reaction of TaHF4 with H2 to form TaH2F3 and HF in the gas phase
functional: ωB97X-D3(BJ)
d(Ta-F) for the reacting bond of reactant 1: 1.85 angstrom
Mayer's bond order for the reacting tantalum-fluorine bond in the first-listed reactant: 1.06
Ta partial charge in the first reactant (Hirshfeld scheme): 0.94 e
H–H distance of the second reactant's reacting bond: 0.76 angstrom
MBO of the reacting H–H bond in reactant 2: 1.00